AlAsSeZn (R3m) by DD-r2SCANH with spin-orbit coupling -> calculated band gap 2.64 eV
AsP (Pnma), (100)-oriented surface by r2SCAN+D4 -> ionization potential 4.73 eV
Al₃₈CdSb₄₀Ti (P-42m) by r2SCAN+rVV10 (remark: the magnetic order is undecided) -> net magnetic moment 0.01 μB per atom
Ga (Fm-3m), no spin by r²SCAN -> formation energy 0.14 eV per atom
Al₃Hf₂TaTi (P6mm) by r²SCAN -> formation energy -0.45 eV per atom
BeSiP2 (Pca21) by HSE -> calculated band gap 1.98 eV
ZnSi4C3N2 (I-4m2), temperature: 300, grain: 20 by r²SCAN -> lattice thermal conductivity in its best direction at 300 K by the Boltzmann equation in r2SCAN 121.22 W/(m K), mean lattice thermal conductivity with one isotope of each element at 300 K by the Boltzmann equation in r2SCAN 106.81 W/(m K), share of the heat-carrying phonons' scattering that is by four-phonon collisions at 300 K by the Boltzmann equation in r2SCAN 3.3 %, free path beyond which half of the heat is carried at 300 K by the Boltzmann equation in r2SCAN 206.9 nm, lattice thermal conductivity along a at 300 K by the Boltzmann equation in r2SCAN 121.22 W/(m K), lattice thermal conductivity along b at 300 K by the Boltzmann equation in r2SCAN 121.22 W/(m K)
Be₇N₆Si (Pmm2), (010)-oriented surface by r²SCAN -> ionization potential 5.67 eV
trifluorosulfonium tetrafluoroborate (P2₁3) by r2SCAN+rVV10 -> density 1.73 g/cm³, energy above competing phases 35 meV/atom, cohesive energy 4.05 eV/atom
CuScSrTe₃ (Cmcm), temperature: 600, bands: hse06, carriers: electrons, doping: 19 by r2SCAN's bands fitted to HSE06's (with spin-orbit coupling) -> band gap of the bands used, in HSE06 with spin-orbit coupling 0.65 eV
AsBi₂GaTe₆ (R3), temperature: 900, bands: hse06, carriers: holes, doping: 19 by r2SCAN's bands fitted to HSE06's (with spin-orbit coupling) -> band gap of the bands used, in HSE06 with spin-orbit coupling 0.24 eV
HLaSiZn (P4/nmm) by HSE -> volume 16.9 Å³ per atom
PtScZn (Cmcm) by r²SCAN -> density 9.88 g/cm³, energy above competing phases -71 meV/atom, cohesive energy 4.74 eV/atom, states at Fermi level 0.44 per eV per atom
RuSc₂Tc (Fm-3m) by r²SCAN -> volume 16.6 Å³ per atom
LuScSe₂Te₂ (C2/c) by r²SCAN -> formation energy -1.45 eV per atom
Nb₂ReW (Fm-3m) by r²SCAN -> spin polarisation of the current, negative for the minority spin 0.00 %, lowest plasma frequency of any direction 7.22 eV, highest plasma frequency of any direction 7.22 eV, resistivity times mean free path 8.4 10⁻¹⁶ Ω m², resistivity times mean free path, along the best axis 8.4 10⁻¹⁶ Ω m², resistivity times mean free path, along the worst axis 8.4 10⁻¹⁶ Ω m²
B₄HoNb (P6/mmm) by r²SCAN -> phonon-limited resistivity at 300 K along the best direction 7.03 μΩ cm, ratio of the highest to the lowest resistivity by direction 2.06, phonon-limited resistivity at 77 K by Ziman's formula in r2SCAN 0.56 μΩ cm, rise of the phonon-limited resistivity with temperature at 300 K in r2SCAN 0.509 % per K, Drude lifetime of the electrons at 300 K in r2SCAN 27.7 fs, plasma energy in r2SCAN 4.56 eV
AlSb (F-43m) by HSE06+D3, of the electrons alone, at long wavelengths -> birefringence 0.000, refractive index 3.126 [measured: refractive index = 3.2 (cubic, at 5000 nm)]
zinc tin phosphide (P-4m2) by r²SCAN -> density 4.52 g/cm³, energy above competing phases -24 meV/atom, cohesive energy 3.15 eV/atom [measured: ZnSnP2 (chalcopyrite, I-42d): density = 4.527 g/cm³ (X-ray)]
CoFePt (I4mm), (102)-oriented surface by r²SCAN -> surface energy 2.16 J/m²
LiMgNiBi (F-43m) by HSE -> calculated band gap 0.00 eV
CaSn₄Te₅ (I4/mmm) by Boltzmann equation in r2SCAN+rVV10 -> share of the lattice thermal conductivity that is tunnelling between modes at 300 K by the Boltzmann equation in r2SCAN 18.24 %, ratio of the best direction's lattice thermal conductivity to the worst's at 300 K by the Boltzmann equation in r2SCAN 2.24, lattice thermal conductivity in its worst direction at 300 K by the Boltzmann equation in r2SCAN 0.82 W/(m K), mean width of the phonons, as a share of their frequency, at 300 K by the Boltzmann equation in r2SCAN 6.00 %, mean lattice thermal conductivity at 300 K by the Boltzmann equation in r2SCAN 1.50 W/(m K)
ReW (P4₂/mmc) by r²SCAN -> logarithmic mean energy of the phonons that couple 11.1 meV, London penetration depth without defects in r2SCAN 64 nm, coherence length without defects in r2SCAN 11 nm, spread of the superconducting gap over the Fermi surface in r2SCAN 27 %, product of λ and the phonons' mean square energy in r2SCAN 300 meV²
As₃Hg₂P (Pc) by r²SCAN -> formation energy 0.03 eV per atom